Simulation summary

Compound; Symmetry; Theory; Decomposition energy ΔE_d (compound minus competing phases) [meV atom⁻¹]; Density of states at the Fermi energy [per eV per atom]
ScCu2Al; Fm-3m; DFT (r2SCAN); -17; 0.37